Calculated properties

cleavage of the Sc–N bond by aqueous HF2⁻ in the Sc(OH)2(H2O)-NHSc(OH)2(H2O) cluster model of ScN, 3 further explicit waters, etchant at 1 mol/L, a path on which the metal first binds the new group
functional: LC-ωPBE-D3(BJ)/SMD//B3LYP-D4
remark: this method missed its lab check; includes the metal's uptake of water; the metal may hold too few waters; forms with a further bridge, which can be much lower, were left out
Gibbs energy of the second transition state relative to the separated reactants (Sc-F forms and Sc-O breaks, 25 °C): -64.1 kJ/mol
Gibbs energy of the third transition state relative to the separated reactants (Sc-N breaks and H transfer, 25 °C): -74.1 kJ/mol

H3PO4-facilitated splitting of the Si–N linkage of Si(NHSiH3)2F-NHSiH3 (a molecular model of silicon nitride) by water in aqueous media, 3 further explicit waters, etchant at 1 mol/L, associative path
functional: ωB97M-V/SMD//B3LYP-D4
remark: this method missed its lab check
Gibbs energy of the second transition state relative to the separated reactants (H transfer, 25 °C): 35.8 kJ/mol
Gibbs energy of the second intermediate relative to the separated reactants (adduct, 25 °C): 8.3 kJ/mol